{"compound": "gas-phase dissociation InMe(dmae)⁻ → InMe⁻ + dmae", "system": "dmae: 2-dimethylaminoethoxo", "method": "ωB97M-V//ωB97X-D3(BJ)", "remark": "not checked against measurements", "E_diss at 0 K [eV]": 3.60}
{"compound": "the gas-phase dissociation BiO⁺ → Bi⁺ + O", "method": "ωB97M-V//ωB97X-D3(BJ)", "remark": "not checked against measurements; an atom's spin-orbit lowering may be too small", "E_diss at 0 K [eV]": 2.50}
{"compound": "gas-phase elimination of atomic oxygen from RhO2⁺ yielding RhO⁺", "method": "ωB97M-V//ωB97X-D3(BJ)", "remark": "not checked against measurements; unsure, as CCSD(T) disagrees; the double hybrid and the other functionals disagree; spin-contaminated", "E_diss at 0 K [eV]": 2.37}
{"compound": "Sb(NH2)2⁻(g) → Sb(NH2)⁻(g) + NH2(g)", "method": "ωB97M-V//ωB97X-D3(BJ)", "remark": "not checked against measurements", "E_diss at 0 K [eV]": 2.57}
{"compound": "breakup of the free AlH(SiH3)⁻ ion into separated AlH and SiH3⁻ fragments", "method": "ωB97M-V//ωB97X-D3(BJ)", "remark": "not checked against measurements", "E_diss at 0 K [eV]": 1.51}
{"compound": "gas-phase elimination of atomic chlorine from ZnCl(NiPr2)⁺ yielding Zn(NiPr2)⁺", "method": "ωB97M-V//ωB97X-D3(BJ)", "remark": "not checked against measurements; a ground state's spin is unsure", "E_diss at 0 K [eV]": 4.14}
{"compound": "gas-phase dissociation 4-CF3C6H4NH2⁺ → C7H4F3⁺ (SMILES FC(F)(F)c1cc[c]cc1) + NH2", "system": "parent molecule: 4-(trifluoromethyl)aniline", "method": "ωB97M-V//ωB97X-D3(BJ)", "remark": "not checked against measurements", "E_diss at 0 K [eV]": 5.09}
{"compound": "gas-phase dissociation RuMe⁺ → Ru + CH3⁺", "method": "ωB97M-V//ωB97X-D3(BJ)", "remark": "not checked against measurements; a ground state's spin is unsure; an atom's spin-orbit lowering may be too small", "E_diss at 0 K [eV]": 4.58}
{"compound": "cleavage of an isolated Cu(NH2)⁻ ion into Cu⁻ and neutral NH2", "method": "ωB97M-V//ωB97X-D3(BJ)", "remark": "not checked against measurements", "E_diss at 0 K [eV]": 2.11}
{"compound": "gas-phase dissociation HfMeF2⁺ → HfMeF + F⁺", "method": "ωB97M-V//ωB97X-D3(BJ)", "remark": "not checked against measurements; the spin-orbit correction may lower a closed shell slightly too much", "E_diss at 0 K [eV]": 16.91}
{"compound": "O⁺ loss from the rearranged gas-phase SbOBr2⁺ ion to give SbBr2", "method": "ωB97M-V//ωB97X-D3(BJ)", "remark": "not checked against measurements", "E_diss at 0 K [eV]": 7.92}
{"compound": "splitting of SiF(NCO)⁺ in vacuum into neutral SiF and the NCO cation", "method": "ωB97M-V//ωB97X-D3(BJ)", "remark": "not checked against measurements", "E_diss at 0 K [eV]": 6.82}
{"compound": "gas-phase dissociation BMe3(AsH3)⁻ (in loosely held pieces) → BMe2(AsH3)⁻ (rearranged) + CH3", "method": "ωB97M-V//ωB97X-D3(BJ)", "remark": "not checked against measurements", "E_diss at 0 K [eV]": 0.81}
{"compound": "the gas-phase dissociation RhFCl2⁻ → RhFCl⁻ + Cl", "method": "ωB97M-V//ωB97X-D3(BJ)", "remark": "not checked against measurements; a ground state's spin is unsure", "E_diss at 0 K [eV]": 2.94}
{"compound": "gas-phase dissociation GaMeBr2⁻ → GaMeBr + Br⁻", "method": "ωB97M-V//ωB97X-D3(BJ)", "remark": "not checked against measurements", "E_diss at 0 K [eV]": 1.73}
{"compound": "gas-phase dissociation Zr(CF3)(OMe)3⁻ → Zr(CF3)(OMe)2 + OCH3⁻", "method": "ωB97M-V//ωB97X-D3(BJ)", "remark": "not checked against measurements", "E_diss at 0 K [eV]": 3.70}
{"compound": "gas-phase fragmentation of precursor ion [GeH2(PH3)]⁻ (a loose complex) to product ion [GeH2]⁻ by neutral loss of PH3", "method": "ωB97M-V//ωB97X-D3(BJ)", "remark": "not checked against measurements", "E_diss at 0 K [eV]": 0.15}
{"compound": "breakup of the free AlF(NH2)⁻ ion into separated AlF and NH2⁻ fragments", "method": "ωB97M-V//ωB97X-D3(BJ)", "remark": "not checked against measurements", "E_diss at 0 K [eV]": 3.02}
{"compound": "gas-phase dissociation PH2(NEtMe)⁺ → PH(NEtMe)⁺ + H", "method": "ωB97M-V//ωB97X-D3(BJ)", "remark": "not checked against measurements", "E_diss at 0 K [eV]": 1.91}
{"compound": "gas-phase dissociation GaBr3(SMe2)⁻ (in loosely held pieces) → GaBr2(SMe2) + Br⁻", "method": "ωB97M-V//ωB97X-D3(BJ)", "remark": "not checked against measurements", "E_diss at 0 K [eV]": 1.66}
{"compound": "the gas-phase dissociation GeH2I2⁻ → GeHI2⁻ + H", "method": "ωB97M-V//ωB97X-D3(BJ)", "remark": "not checked against measurements", "E_diss at 0 K [eV]": 1.53}
{"compound": "gas-phase dissociation Al(C5Me5)Me2⁺ → Al(C5Me5)Me + CH3⁺", "method": "ωB97M-V//ωB97X-D3(BJ)", "remark": "not checked against measurements", "E_diss at 0 K [eV]": 6.16}
{"compound": "the gas-phase dissociation MoCp(CO)2(NO)⁺ → MoCp(CO)2⁺ + NO", "method": "ωB97M-V//ωB97X-D3(BJ)", "remark": "not checked against measurements; far from the other functionals; the double hybrid and the other functionals disagree; a ground state's spin is unsure", "E_diss at 0 K [eV]": 2.48}
{"compound": "gas-phase reaction SbOCl⁻ → SbCl + O⁻", "method": "ωB97M-V//ωB97X-D3(BJ)", "remark": "not checked against measurements", "E_diss at 0 K [eV]": 4.84}
{"compound": "gas-phase dissociation InMe(OiPr)⁻ → InMe⁻ + OiPr", "method": "ωB97M-V//ωB97X-D3(BJ)", "remark": "not checked against measurements", "E_diss at 0 K [eV]": 3.57}
{"compound": "gas-phase dissociation HfCp2H⁻ → HfCpH + Cp⁻", "method": "ωB97M-V//ωB97X-D3(BJ)", "remark": "not checked against measurements; a ground state's spin is unsure; spin-contaminated; a structure keeps a stray imaginary mode; more diffuse functions might bind the anion more", "E_diss at 0 K [eV]": 3.18}
{"compound": "gas-phase dissociation TiF3(NMe2)⁺ → TiF3⁺ + NMe2", "method": "ωB97M-V//ωB97X-D3(BJ)", "remark": "not checked against measurements", "E_diss at 0 K [eV]": 3.69}
{"compound": "gas-phase dissociation HfCp2Br⁺ → HfCpBr⁺ + Cp", "method": "ωB97M-V//ωB97X-D3(BJ)", "remark": "not checked against measurements", "E_diss at 0 K [eV]": 5.20}
{"compound": "splitting of Al(NCO)2⁺ in vacuum into neutral Al(NCO) and the NCO cation", "method": "ωB97M-V//ωB97X-D3(BJ)", "remark": "not checked against measurements", "E_diss at 0 K [eV]": 7.24}
{"compound": "gas-phase dissociation nBuNH2⁺ → nBu⁺ (rearranged) + NH2", "system": "parent molecule: butylamine", "method": "ωB97M-V//ωB97X-D3(BJ)", "remark": "not checked against measurements", "E_diss at 0 K [eV]": 2.01}
{"compound": "gas-phase dissociation Fe(C2Me2)(CO)3⁺ → Fe(C2Me2)(CO)2 + CO⁺", "system": "C2Me2: 2-butyne", "method": "ωB97M-V//ωB97X-D3(BJ)", "remark": "not checked against measurements; the double hybrid and the other functionals disagree; far from the other functionals; a ground state's spin is unsure", "E_diss at 0 K [eV]": 8.63}
{"compound": "gas-phase reaction SiF(OSiH3)⁻ → Si(OSiH3) + F⁻", "method": "ωB97M-V//ωB97X-D3(BJ)", "remark": "not checked against measurements", "E_diss at 0 K [eV]": 3.43}